LDA predicts that a sheet of 2H-PbI2 (space group P-3m1) (3 layers) has an electron affinity of 4.3 eV. LAK gives the (010) ordered In0.5Al0.5N surface (space group Pna21, orthorhombic) (10.0-Å-thick slab) an electron affinity of 4.0 eV. HSE06@PBE predicts that the (010) ordered Cs0.8Rb0.2F surface (space group C2/m, monoclinic) (6.4-Å-thick slab) has an electron affinity of 0.9 eV. PBEsol predicts that the (11-20) surface of ZrSiC2 (space group P63mc) (6.6 Å film) has an electron affinity of 2.9 eV. PBEsol gives the (100) ordered Sn0.5Ge0.5O2 surface (space group P-421m, tetragonal) (6.9-Å-thick slab) an electron affinity of 6.2 eV. PBE gives a two-dimensional crystal of Cl3I3PbTi (space group P3, trigonal) (1-layer slab) an electron affinity of 5.1 eV. PBE+D3(BJ) gives a two-dimensional crystal of HfSSe (space group Cm, monoclinic) (2-layer stack) an electron affinity of 5.1 eV. PBE+D4 gives a (110)-oriented surface of LiH (lithium hydride) (space group Fm-3m, cubic) (12.6-Å-thick slab) an electron affinity of 1.2 eV. PBE predicts that the (100) surface of InGaSeTe (space group C2) (12.7 Å film) has an electron affinity of 4.3 eV. PBEsol predicts that the (010) Be4Mg2NP3 surface (space group Cm, monoclinic) (5.3-Å-thick slab) has an electron affinity of 4.2 eV. PBEsol gives the (10-10) hexagonal GaInO3 surface (space group P63/mmc, hexagonal) (5.7-Å-thick slab) an electron affinity of 5.1 eV. PBEsol predicts that the (001) surface of cubic CoSe2 (space group Pa-3) (5.8 Å film) has an electron affinity of 4.7 eV.